DFT results

HSE06 on r²SCAN geometries run on underdense amorphous InGaZnO4 of density 5.24 g/cm³, O atom (bonded to 2 In and 1 Ga at 1.84 to 2.18 Å), pristine, quenched model 6 (remark: such values missed their lab check; a learned potential made the glass) finished: ¹⁷O quadrupolar coupling constant C_Q = 3.42 MHz
rev-vdW-DF2 run on SiOC(CF3)(CHC(CF3)(O))/Rh(211) (remark: this method missed its lab check) finished: formation energy with respect to gaseous H2O, CH4, SiH4, HF and H2 = 5.22 eV